Simulation summary

Task: estimate the harmonic transition-state theory on RPBE//rev-vdW-DF2 result for the reaction Hf(N(CH3)2)* → Hf(CH3NCH2)* + H* on Si-terminated HfSi(210) (axes b < c < a) (remark: the barrier may be too low, as DFT didn't follow the whole path).
Answer: log10 of the forward rate constant in s⁻¹ (200 °C) 8.9, log10 of the forward rate constant in s⁻¹ (300 °C) 9.8, log10 of the forward rate constant in s⁻¹ (400 °C) 10.5 and log10 of the backward rate constant in s⁻¹ (300 °C, per site at unit coverages) 8.4

Q: What does harmonic transition-state theory on RPBE//rev-vdW-DF2 give for the reaction AlI3* → AlI2* + I* on Al-terminated θ-CuAl2(001) precovered with 2.2 dmap per nm² (1.83 nm² cell, dmap: 1-dimethylamino-2-propoxide) (remark: the surface itself rearranges; may be too fast, as any rise to the separated fragments isn't counted)?
A: The log10 of the forward rate constant in s⁻¹ (200 °C) is 11.5, the log10 of the forward rate constant in s⁻¹ (300 °C) is 11.7 and the log10 of the forward rate constant in s⁻¹ (400 °C) is 11.9.

Task: estimate the BEEF-vdW on rescaled rev-vdW-DF2 geometries result for interstitial Cl in the W(100) subsurface (Cl in its lowest-energy position at 2.15–4.3 Å depth, 1.2 atoms nm⁻²) (remark: the same calculation in rev-vdW-DF2 missed its lab check on pure metals).
Answer: absorption energy (Cl taken from gaseous HCl minus ½ H2, negative if exothermic) 8.64 eV and energy relative to Cl on the surface 10.89 eV

Q: What does LAK on r2SCAN geometries give for InAlP2 (P-4m2) with Zn on 3.12% of the Al sites (3.4×10²⁰ cm⁻³) (ordered alloy, periodic array of neutral dopants, at the undoped r2SCAN lattice, no spin-orbit coupling) (remark: not checked against measurements)?
A: The Fermi level below the valence band edge (undoped host with as many holes in rigid bands) is 0.142 eV and the density of states at the Fermi level (undoped host with as many holes in rigid bands) is 4.5e+21 per eV per cm³.

Q: What does rev-vdW-DF2 give for the Zr(CH$_{3}$)Br$_{3}$* + H* → ZrBr$_{3}$* + CH$_{4}$* step on Al-terminated ZrAl$_{3}$(110) with the D0₂₃ structure?
A: The Zr-C distance in the transition state (breaking bond) is 2.44 Å, the C-H distance in the transition state (forming bond) is 1.48 Å, the magnitude of the transition state's imaginary frequency (rigid slab) is 1017 cm-1, the net Bader charge on the adsorbate in the transition state is -1.26 e and the zero-point correction to the forward barrier is 0.01 eV.

Task: estimate the HSE06 ΔSCF on r2SCAN geometries result for an O atom (of a hydroxyl; neighbours In at 2.25 Å (which has 6 O), In at 2.26 Å (5 O), In at 2.39 Å (6 O); H at 0.988 Å; 0.99 Å from the defect) at interstitial H (charge -1; as a hydroxyl; nearest metals In at 2.6 Å, In at 2.8 Å, In at 2.8 Å, In at 2.8 Å and In at 3.2 Å) in amorphous In-Zn-O with In:Zn = 2:1 (remark: a learned potential made the glass; it may ionize in a larger cell; metals trap two of the electrons, and in HSE06 such forms are almost never as stable as charge +1; includes a lasting rearrangement of the glass; without the cell's charged background, about 0.2 eV higher per unit of positive charge).
Answer: core-level O 1s binding-energy shift (relative to its element's mean in the defect-free film) 0.95 eV

Q: What does HISS give for Cu substituting for In near the a-HfO$_{2}$/a-In$_{2}$O$_{3}$ interface (3.2 Å from interface 1 on the amorphous In$_{2}$O$_{3}$ side) (remark: one site in one model; shallow levels aren't counted; includes a wider rearrangement of the stack)?
A: The stable charge with the Fermi level at the VBM of amorphous In2O3 is 4 e and the stable charge with the Fermi level at the CBM of amorphous In2O3 is -1 e.

Q: What does DFT-r2SCAN give for Sn$_{i}$ diffusion in C1 Nb1 in Fm$\bar{3}$m?
A: The Bader charge of Sn (in the lowest state) is -0.16 e, the magnetic moment of Sn (in the lowest state) is 0 μB, the relaxation volume (in the lowest state) is 28.9 Å³, the shortest Sn-C distance (in the lowest state) is 2.10 Å and the shortest Sn-Nb distance (in the lowest state) is 2.56 Å.

Task: estimate the DFT-r2SCAN result for S_Si at the coincidence-site-lattice interface between Si-terminated NiSi$_{2}$(111) and N-terminated TiN(111) (solute in place of Si, 3.2 Å away from the interface plane, areal density one solute per 0.88 nm², 7:12 cell matching, rotation angle 10.9°, TiN in-plane strains of -2.8% and -2.8%) (remark: not checked against measurements; an idealized interface, with no sites tried inside the TiN).
Answer: segregation energy from a substitutional site in bulk NiSi2 (negative if bound) -0.82 eV

Q: What does r2SCAN+rVV10 give for a Pca2_1 Hf$_{0.5}$Zr$_{0.5}$O$_{2}$ (001) slab in vacuum (6 cation layers) (polar axis c, Hf and Zr in alternate planes, with 1 × (O replaced by N on the positive face and H⁺ added on the negative face) per 26 Å² cell) (remark: not checked against measurements)?
A: The surface stress along the cell's 5.04 Å edge (positive if tensile) is -0.45 N/m, the surface stress perpendicular to the cell's 5.04 Å edge (positive if tensile) is -1.69 N/m and the magnitude of the shear surface stress along the cell's 5.04 Å edge is 0.59 N/m.

Task: estimate the DFT-r2SCAN result for interstitial B in Ti2N in P42/mnm (most stable site, B next to 6 Ti and 2 N, B taken from α-rhombohedral B) (remark: not checked against measurements).
Answer: solution energy (without zero-point energy) 0.56 eV

Task: estimate the r2SCAN+rVV10 result for the reaction O-H* + (O)2SiH2* → (O)3SiH* + H2 (later ligand exchange; following O-H* + SiH2Cl2 → O-SiH2Cl* + HCl and then O-H* + O-SiH2Cl* → (O)2SiH2* + HCl; the grafted Si is bonded to two O of the surface) on hydroxylated α-phase Al$_{2}$O$_{3}$(0001) at 15.3 bridging OH per nm² (calculated in a cell of 1.37 square nanometers).
Answer: highest occupied level of the slab (after the step, with any gaseous product gone, relative to vacuum) -6.12 eV, lowest unoccupied level of the slab (after the step, with any gaseous product gone, relative to vacuum) -0.72 eV and change in the cell's outward dipole (after the step, with any gaseous product gone, from the surface before the step) -0.15 e Å

Q: What does DD-RSH-CAM give for Rh on the Ce site in ceria (CeO$_{2}$) in Fm$\bar{3}$m?
A: The emission width at 300 K (hole capture at charge -2) is 0.57 eV.

Task: estimate the RPBE on r2SCAN geometries result for Sn diffusion by exchange with a vacancy in Al1 Os1 in Pm$\bar{3}$m (substitutional on the Al site, paired with V_Al) (remark: not checked against measurements; in the lowest pair an atom of Os has filled the Al vacancy and left its own site empty).
Answer: solute-vacancy binding energy (positive if they attract) 0.49 eV

Task: estimate the PBEsol on r2SCAN+rVV10 geometries result for a shorted capacitor of polar (Pca21) Hf0.5Zr0.5O2 (001) on Ti-ended TiN(111) and under Ir(111) (8 cation planes thick, ordered alloy, rock-salt TiN and fcc Ir strained to fit the film, abrupt single-domain model, polarization counted from cubic fluorite) (remark: not checked against measurements; the top electrode is strained by up to 6.9%).
Answer: difference between the polarities in the two interfaces' mean electron barrier (polarized up minus down) 0.69 eV and energy difference between the polarities (polarized up minus down) -1.84 J/m²

Task: estimate the r2SCAN+rVV10 result for 5-atom cobalt nucleus on α-cristobalite SiO$_{2}$(101) bearing 4.9 single (non-geminal) silanols per nm² (lowest-energy structure found, unreacted with the surface) (remark: this method missed its lab check; may include a change of the surface itself; rests on an intact structure that is metastable against reacting with the surface).
Answer: energy to detach one atom as an isolated adatom 2.34 eV